First-principles data

transition-state theory on rev-vdW-DF2//r²SCAN+rVV10 gives trimethylgallium adsorbed on bare (100) face of TiN (1.16 nm² periodic slab, gas held at 10 Pa) (remark: not checked against measurements) a log10 of the equilibrium fractional coverage by the intact molecule at 250 °C, ignoring reactions of -3.8.
LAK on r²SCAN geometries gives a Zn atom (bonded to 3 O; to 4 O without the defect; 2.63 Å from the defect) at an O vacancy holding one H (charge +1; as H on metal; the missing O was bonded to 1 Ga and 2 Zn; nearest metals Ga at 1.9 Å, Zn at 2.0 Å, Zn at 2.6 Å, Zn at 2.8 Å and Zn at 2.9 Å) in a-GaZnO (Ga:Zn = 1:5) (remark: such values missed their lab check; a learned potential made the glass; includes a lasting rearrangement of the glass) a ⁶⁷Zn quadrupolar coupling constant C_Q of 52.6 MHz.
r²SCAN with HSE06 band edges gives B incorporated on the In sublattice in rhombohedral ZnInGaO4 in R3m (remark: a further charge may be stable) a lowest stable charge state of 0.00 e.
r²SCAN+rVV10//rev-vdW-DF2 gives CoF2 adsorbed on Co(0001) (remark: the same calculation in rev-vdW-DF2 missed its lab check) an Ead (negative = bound) of -2.68 eV and a reaction energy of formation from solid cobalt, gaseous HF and gaseous H2 of -0.75 eV.
ωB97M-V//ωB97X-D3(BJ) gives the gas-phase dissociative electron attachment e⁻ + InHEt → InEt⁻ + H (remark: not checked against measurements) a thermochemical threshold at 0 K of 1.31 eV.
PBE0-D3(BJ)/SMD//B3LYP-D4 gives Si(OSiH3)2(CH3)–OSiH3 + HF (aqueous Si–O cleavage, low-k organosilicate cluster model) (microsolvated by 3 extra waters, 1 mol/L etchant, associative route) (remark: this method missed its lab check; in ωB97M-V/SMD it lies below a neighboring minimum, so is no barrier from that side) a ΔG(TS2, Si–O cleavage + H transfer) vs. separated reactants at 25 °C of 65.3 kJ/mol.
HSE06 on r²SCAN+rVV10 geometries gives an isolated slab with 8 metal-atom layers built from bulk ferroelectric Pca21 ZrO2 in the (001) orientation (c-axis polarization, per 27 Å² cell: 1 extra F⁻ on the positive side, 1 F in place of O on the negative side) (remark: not checked against measurements; the k-mesh can miss a band edge) a bulk-referenced electron affinity (positive polarization face) of 1.88 eV and an electron affinity of the P− face measured from the bulk EC of 2.73 eV.
r²SCAN+rVV10 predicts that Zn and Hf co-doped wurtzite Al0.75Sc0.25N (4.17% and 4.17% of cation sites, respectively) (fully relaxed Al32Sc12Hf2Zn2N48 supercell, one special quasi-random structure) has a vL along c at constant D of 8.51 km s⁻¹.
HISS predicts that an O vacancy near the interface of monoclinic HfO2 with its (001) face on amorphous SiO2 (a-SiO2 side, 0.6 Å from interface 2, local coordination 1 Hf + 1 Si) (remark: one site in one model; not converged with the cell's size; the same calculation in HSE06 missed its lab check) has an ε(+2/0) − E_VBM (monoclinic HfO2) of 4.22 eV.
PBE0-D3(BJ) gives the gas-phase reaction BMe2(OPh) → BMe2 + OPh (remark: not checked against measurements) an enthalpy of bond dissociation at 298 K of 475.5 kJ/mol and a ΔS_rxn at 298 K and 1 bar of 181 J/(mol K).
B2GP-PLYP-D3(BJ)//ωB97X-D3(BJ) predicts that the gas-phase dissociative ionization e⁻ + InMe2(OCH2CF3) → InMe2⁺ + OCH2CF3 + 2 e⁻ (remark: not checked against measurements) has a thermochemical threshold at 0 K of 9.54 eV.
r²SCAN on r²SCAN+rVV10 geometries predicts that a surface Ru atom (bonded to 2 H, 6 Al and 4 Ru, and to B of the adsorbate; 0.2 Å above the adsorbate-free surface's top heavy atom) beside reacted B2H6 (split into B2H4 (on Ru) and 2 × H (on Ru)) on bare (110) face of RuAl (adsorption density 1.00 nm⁻²) (remark: other products may be lower) has a ground-state Bader charge of Ru of -1.35 e and a QTAIM charge of Ru in the presence of the core hole, including the hole's charge of -1.31 e.
a collision-limit estimate on PBE0-D3(BJ) gives the gas-phase reaction PBr → P + Br (remark: not checked against measurements) a log10 of the upper limit to the high-pressure-limit rate constant (s⁻¹) at 200 °C of -16.6, a log10 of the upper limit to the high-pressure-limit rate constant (s⁻¹) at 300 °C of -11.1 and a log10 of the upper limit to the high-pressure-limit rate constant (s⁻¹) at 400 °C of -7.3.
HSE06 on r²SCAN geometries gives an extra Li atom in porous organosilicate glass (SiCOH) with two methyl groups to three Si (εF = Eg/2, referenced to the VBM) (remark: not checked against measurements; the glass is a bond-switching model) a stable charge state q of 1 e.
DFT (r2SCAN) predicts that the (21-32) twin boundary in hcp Re has a distance from the centre of the largest interstitial void to the nearest atomic nucleus of 2.02 Å.
r²SCAN+rVV10//rev-vdW-DF2 gives SiHCl2* ⟶ SiHCl* + Cl* at the Si-terminated (011) facet of IrSi (lattice constants b < a < c) (remark: the same calculation in rev-vdW-DF2 missed its lab check) an intrinsic activation energy of the surface step, from the adsorbed reactant of 0.10 eV.
r²SCAN+rVV10 gives HfCl4 on clean Ti(0001) (coverage 0.84 per nm², reacted: split into HfCl2 (on Ti) and 2 × Cl (on Ti), 2 Hf-Cl bonds opened) (remark: this method missed its lab check; the slab's magnetism is unchecked; the slab's magnetism is probably much exaggerated; other products may be lower) a reactive adsorption energy E_ads vs. gas-phase adsorbate (more negative = stronger binding) of -4.75 eV.
RPBE ΔSCF on r²SCAN+rVV10 geometries gives an O atom (bonded to C, and to Ru of the surface; one of 2 alike) of intact adsorbed RuCpEt(CO)2 on bare Ru(0001) surface (adsorption density 0.99 nm⁻²) (remark: not checked against measurements; at best metastable, as a reacted form is lower) a core-level O 1s binding-energy shift (relative to O bonded to C in gaseous RuCpEt(CO)2, after adding the adsorbate-free surface's work function) of -2.89 eV.
r²SCAN with semicore states gives an In atom (bonded to 6 O at 2.08 to 2.29 Å) in a-InGaO (In:Ga = 2:1) (sample 2, generated by quenching, no defect introduced) (remark: such values missed their lab check, which had only other elements; a learned potential made the glass) a ¹¹⁵In NQCC (C_Q) of 212 MHz.
B3LYP-D4/C-PCM gives transition state 1 of the Ge(OH)2F-SiH3 + OH⁻ reaction in water (Ge–Si scission, cluster model of SiGe) (3 further explicit waters, etchant at 1 mol/L, associative path; at this point: Ge-O forms and H transfer) a length of the Ge–Si bond to the leaving group of 2.383 Å, an imaginary frequency magnitude of 869 1/cm, a Ge···O distance for the bond being formed of 2.781 Å and an angle between the forming bond and the leaving-group bond of 73 deg.
ωB97X-D3(BJ) predicts that the gas-phase oxidative addition Pt(CH3)2(cod) + CH4 → PtH(CH3)3(cod) (cod: 1,5-cyclooctadiene) (remark: the path may end in a higher isomer of the product) has a Pt Hirshfeld charge (product) of 0.48 e.
DFT (r2SCAN) gives P21/c monoclinic ZrO2 with 6.25% La and 3.12% Ce cation-site substitution and 1.56% compensating O-site vacancies (fully relaxed Zr29La2CeO63 supercell, one special quasi-random structure) (remark: not checked against measurements) a smallest pseudocubic lattice constant of 5.190 Å, a bpc (apc ≤ bpc ≤ cpc) of 5.271 Å and a longest pseudocubic lattice parameter of 5.344 Å.
r²SCAN+rVV10 gives one He atom in Si30C10O55H30 supercell representing OSG (SiCOH) with 1 terminal methyl per 3 Si (at one supercell's bottleneck, with a closest He–H contact of 2.19 Å and its centre 2.08 Å from the nearest atom of the empty host) (remark: not checked against measurements; the glass is a bond-switching model) a permeation barrier (highest point on the lowest-barrier path through the glass, relative to the free gas) of 0.04 eV, a migration energy Em (deepest site to the peak of the lowest-barrier path across the glass) of 0.07 eV and a ΔE_ZPE for the barrier to permeation of 0.02 eV.
r²SCAN+rVV10 gives a free-standing (111) film of 8 cation layers cut from monoclinic (P21/c) HfO2 (with 4 H2O taken up on each face per 49 Å² cell) (remark: not checked against measurements) a mean cation q_Bader (cation layer 1 from the surface, two-face average) of 2.66 e, a mean cation q_Bader (cation layer 2 from the surface, two-face average) of 2.65 e, a mean cation q_Bader (cation layer 3 from the surface, two-face average) of 2.65 e and a mean cation q_Bader (cation layer 4 from the surface, two-face average) of 2.65 e.